- RhIr$_2$Nb [P4/mmm], neutral interstitial carbon, 32-atom cell, from the pure elements: HSE (remark: doubtful: it includes the strain energy of another functional's geometry) energy of formation 1.47 eV
- famatinite (Cu$_3$SbS$_4$): HSE DOS near E$_F$ (about ±0.4 eV) 0.034 states/eV per atom
- Pd$_8$Mg(100) slab [I4/mmm], 16.5 Å film: PET-OMAD-S (machine-learned potential) γ$_{surf}$ 1.92 J m⁻²
- Al$_3$InSb$_4$(11$\bar{2}$0) slab [R3m], 6.6 Å film: PET-OMAD-S+D3(BJ) (machine-learned potential) γ$_{surf}$ 0.79 J m⁻²